elementary step SiH3Cl* → SiH2Cl* + H* on CoSi(100) (Co/Si termination, Cl precoverage 8.5 nm⁻²), 1.17 nm² cell; harmonic transition-state theory on optB88-vdW//rev-vdW-DF2 (remark: the same calculation in rev-vdW-DF2 missed its lab check on clean surfaces' barriers; the surface itself rearranges); base-10 logarithm of the reaction probability per incident gas molecule at 300 °C, if not blocked by the layer: -11.1
the reaction TiF4* → TiF3* + F* on Si-terminated C54-TiSi2(111) precovered with 17.6 H per nm², 1.36 nm² cell; harmonic transition-state theory on optB88-vdW//rev-vdW-DF2 (remark: the same calculation in rev-vdW-DF2 missed its lab check on clean surfaces' barriers; the layer has a lower arrangement that the search missed; the surface itself rearranges; the layer rearranges into a higher form than its reference, and a lower one may exist; the search may have missed a lower arrangement of the layer; may include a further rebuilding of the surface; may be too fast, as any rise to the separated fragments isn't counted); base-10 logarithm of the reaction probability per incident gas molecule at 300 °C, if not blocked by the layer: -9.1
Si3H8* → SiH3SiH2SiH2* + H* on tetragonal MoSi2(112), Si-terminated, 1.8 C6H6 nm⁻² precoverage, 1.65 nm² cell; harmonic transition-state theory on r2SCAN+rVV10//rev-vdW-DF2 (remark: the same calculation in rev-vdW-DF2 missed its lab check on clean surfaces' barriers; any barrier to entering the layer is left out); base-10 logarithm of the reaction probability per incident gas molecule at 300 °C, if not blocked by the layer: -5.4
the reaction CH3OH* → CH3O* + H* on Ir(211) precovered with 12.8 F per nm², 1.09 nm² cell; harmonic transition-state theory on rev-vdW-DF2 (remark: this method missed its lab check on clean surfaces' barriers; the barrier may be far too high, as the path may not begin at the reactant's lowest pose; any barrier to entering the layer is left out); base-10 logarithm of the reaction probability per incident gas molecule at 300 °C, if not blocked by the layer: -5.1
bond scission RuO4* → RuO3* + O* on Ru/Si-terminated CsCl-structure RuSi(110) bearing 16.5 Ru per nm², 0.97 nm² cell; harmonic transition-state theory on optB88-vdW//rev-vdW-DF2 (remark: the same calculation in rev-vdW-DF2 missed its lab check on clean surfaces' barriers; the surface itself rearranges; the program warned about an electronic state; may be too fast, as any rise to the separated fragments isn't counted); log10 of the reactive sticking coefficient at 300 °C: 0.0
HCOOH* → HCO* + OH* step on acac-precovered Ru(10-15) (1.8 acac nm⁻²), 1.69 nm² cell, acac: acetylacetonate; harmonic transition-state theory on r2SCAN+rVV10//rev-vdW-DF2 (remark: the same calculation in rev-vdW-DF2 missed its lab check on clean surfaces' barriers; any barrier to entering the layer is left out); base-10 logarithm of the reaction probability per incident gas molecule at 300 °C, if not blocked by the layer: 0.0
the reaction Rh(C2H4)2(Cp)* → Rh(C2H4)(Cp)* + C2H4* on Rh(111) precovered with 7.6 CO per nm², 1.57 nm² cell; harmonic transition-state theory on RPBE//rev-vdW-DF2 (remark: any barrier to entering the layer is left out; may be too fast, as any rise to the separated fragments isn't counted); base-10 logarithm of the reaction probability per incident gas molecule at 300 °C, if not blocked by the layer: -32.7
the reaction SiCl2* → SiCl* + Cl* on Si-terminated Mo3Si(110) precovered with 14.8 Si per nm², 1.35 nm² cell; harmonic transition-state theory on rev-vdW-DF2 (remark: this method missed its lab check on clean surfaces' barriers; the layer has a lower arrangement that the search missed); log10 of the reactive sticking coefficient at 300 °C: 0.0
elementary step Cu(hfac)(cod)* → Cu(cyclo[CCH2CH2CHCHCH2CH2CH])(hfac)* + H* on θ-CuAl2(001) (Al termination) precovered with 3.8 C2H5/nm², 1.83 nm² cell, cod: 1,5-cyclooctadiene, hfac: hexafluoroacetylacetonate; harmonic transition-state theory on r2SCAN+rVV10//rev-vdW-DF2 (remark: the same calculation in rev-vdW-DF2 missed its lab check on clean surfaces' barriers; the barrier may be too high, as the path starts above the reactants' lowest state; the surface itself rearranges; the layer rearranges into a higher form than its reference, and a lower one may exist; may be too fast, as any rise to the separated fragments isn't counted); base-10 logarithm of the reaction probability per incident gas molecule at 300 °C, if not blocked by the layer: 0.0
dissociation of adsorbed Nb(CH3)3Cl2 into adsorbed Nb(CH3)2Cl2 and CH3 on the Si-terminated NbSi2(10-12) surface precovered with 13.7 silicon atoms per nm², 1.53 nm² cell; harmonic transition-state theory on rev-vdW-DF2 (remark: this method missed its lab check on clean surfaces' barriers; the layer has a lower arrangement that the search missed; the barrier may be too high, as the path starts above the reactants' lowest state; may be too fast, as any rise to the separated fragments isn't counted); log10 of the reactive sticking coefficient at 300 °C: -5.3
reaction Co(EtCp)2* → Co(cyclo[C(CHCH3)CHCHCHCH])(EtCp)* + H* on Si-terminated CoSi2(111) precovered with 2.0 (EtCp) per nm², 1.49 nm² cell; harmonic transition-state theory on RPBE//rev-vdW-DF2 (remark: the layer rearranges into a higher form than its reference, and a lower one may exist; the search may have missed a lower arrangement of the layer; may be too fast, as any rise to the separated fragments isn't counted); base-10 logarithm of the reaction probability per incident gas molecule at 300 °C, if not blocked by the layer: -31.3
the reaction SiH3CH3* → CH3* + SiH3* on Si-terminated TaSi2(10-12) precovered with 7.9 Br per nm², 1.53 nm² cell; harmonic transition-state theory on RPBE//rev-vdW-DF2 (remark: the layer has a lower arrangement that the search missed; the surface itself rearranges; the layer rearranges into a higher form than its reference, and a lower one may exist; may include a further rebuilding of the surface); base-10 logarithm of the reaction probability per incident gas molecule at 300 °C, if not blocked by the layer: -48.4